Simulation summary

AuCuSn2 (Pnnm, #58) was studied in RPBE, where its enthalpy of formation equals -0.10 eV/atom.

BeZn3S4 (P3m1) was studied in GGA-PBEsol, where its enthalpy of formation equals -0.85 eV/atom.